crystal & space group & theory & remark & top optical phonon [cm-1] \\
\hline
YIrCoSi2 & I-4m2 & PET-OMat-S (machine-learned potential) & without LO-TO splitting & 447 \\
AgCuCl₂ & No. 156 & SevenNet-0 (machine-learned potential) & without LO-TO splitting & 253 \\
TiWC & No. 156 & PBE & without LO-TO splitting & 665 \\
InAl₄ & No. 139 & PBE & without LO-TO splitting & 285 \\
Co₂PAs & No. 31 & SevenNet-l3i5 (machine-learned potential) & without LO-TO splitting & 346 \\
Ti₃NbCN₃ & No. 160 & MACE-MPA-0 (machine-learned potential) & without LO-TO splitting & 619 \\
SnSiO₄ & No. 20 & PBEsol & without LO-TO splitting & 1036 \\
SnPtS₃Se & No. 6 & PBE+D3(BJ) & without LO-TO splitting & 323 \\
ScInN2 & P3m1 & PBE & without LO-TO splitting & 549 \\
Pt3Se4Te2 & C2/m & PBEsol & doubtful: it relaxed to a cell whose proportions differ from the given one's by over 8%; without LO-TO splitting & 211 \\
ZrMoS₄ & No. 59 & LDA & without LO-TO splitting & 397 \\
Mo₂Co & No. 140 & PBEsol & without LO-TO splitting & 333 \\
SnGe₄Si & No. 156 & PBEsol & without LO-TO splitting & 379 \\
Si₅CGe₄ & No. 44 & MACE-MPA-0 (machine-learned potential) & without LO-TO splitting & 518 \\
CdHgZnTe₃ & No. 44 & PET-MAD-S 1.6 (machine-learned potential) & without LO-TO splitting & 174 \\
Sc₂In₂AlN₅ & No. 12 & PET-OMat-S (machine-learned potential) & without LO-TO splitting & 608 \\
InGaAlAs₃ & No. 44 & PBEsol & without LO-TO splitting & 359 \\
W₂Mo₂Se₇Te & No. 6 & MACE-MPA-0+D3(BJ) (machine-learned potential) & without LO-TO splitting & 312 \\
AgCuSn & I4/mmm & PBE & without LO-TO splitting & 166 \\
AgCu₂Al₃ & No. 5 & PET-OMat-S (machine-learned potential) & without LO-TO splitting & 339 \\
Cu₃BrI₂ & No. 44 & PET-OMAD-S (machine-learned potential) & without LO-TO splitting & 169 \\
Au₂AgSn & No. 187 & PBEsol & without LO-TO splitting & 166 \\
WCu5 & P6322 & MACE-MPA-0 (machine-learned potential) & without LO-TO splitting & 221 \\
BeFeCoSi & No. 216 & SevenNet-0 (machine-learned potential) & without LO-TO splitting & 440 \\
Cr₂AsSb & No. 31 & PET-OMat-S (machine-learned potential) & without LO-TO splitting & 263 \\
YGaPb & No. 189 & PBEsol & without LO-TO splitting & 166 \\
Ta3Nb2 & C2/m & MACE-MPA-0 (machine-learned potential) & without LO-TO splitting & 186 \\
InGaNAs & R3m & PET-MAD-S 1.6 (machine-learned potential) & without LO-TO splitting & 509 \\
HfTaNbC₃ & No. 107 & PET-OMat-S (machine-learned potential) & without LO-TO splitting & 624 \\
TaWGe2Si2 & C2/m & PET-OMAD-S (machine-learned potential) & without LO-TO splitting & 342 \\
In₄AlP₅ & No. 82 & PET-OMAD-S (machine-learned potential) & without LO-TO splitting & 402 \\
In3Ga2Sb5 & C2 & PBEsol & without LO-TO splitting & 202 \\